| Crystal | Space group | Theory | Result | measured |
|---|---|---|---|---|
| Pt6Si5 | P21/m, #11 | r2SCAN | volumetric mass density 12.94 g/cm3; energy relative to the most stable decomposition products -2 meV/atom; E_coh per atom 5.93 eV per atom; total DOS at the Fermi energy 0.12 per eV per atom | density 13.373 g/cm³ (X-ray) |
| rock-salt TaN | - | r2SCAN | volumetric mass density 15.24 g/cm3; energy relative to the most stable decomposition products 397 meV/atom; E_coh per atom 7.33 eV per atom; total DOS at the Fermi energy 0.37 per eV per atom | density 15.6 g/cm³ (δ, fcc); TaN (hexagonal, P-62m): cohesive energy 7.8 eV per atom (atomization enthalpy at 298 K, thermochemical cycle) |
| Pd3Pb2S2 | R-3m, #166 | r2SCAN | volumetric mass density 9.09 g/cm3; energy relative to the most stable decomposition products 9 meV/atom; E_coh per atom 3.89 eV per atom; total DOS at the Fermi energy 0.26 per eV per atom | Pd3Pb2S2 (laflammeite, monoclinic): density 9.41 g/cm³ (natural mineral, calculated from X-ray cell) |
| Ba2MnO3 | C2/c | r2SCAN | volumetric mass density 6.00 g/cm3; energy relative to the most stable decomposition products -11 meV/atom; E_coh per atom 5.19 eV per atom | - |
| YNb2O5N | P21/c, #14 | r2SCAN | volumetric mass density 5.55 g/cm3; energy relative to the most stable decomposition products 77 meV/atom; E_coh per atom 6.89 eV per atom | - |
| HfZnGe2 | P4/nmm | r2SCAN | volumetric mass density 9.56 g/cm3; energy relative to the most stable decomposition products 6 meV/atom; E_coh per atom 4.25 eV per atom; total DOS at the Fermi energy 0.15 per eV per atom | - |
| BaSnF6 | R-3m, #166 | r²SCAN+rVV10 | volumetric mass density 5.18 g/cm3; energy relative to the most stable decomposition products 10 meV/atom; E_coh per atom 4.79 eV per atom | - |
| ZrNbGa | P63/mmc | r2SCAN | volumetric mass density 7.67 g/cm3; energy relative to the most stable decomposition products 60 meV/atom; E_coh per atom 5.44 eV per atom; total DOS at the Fermi energy 0.42 per eV per atom | - |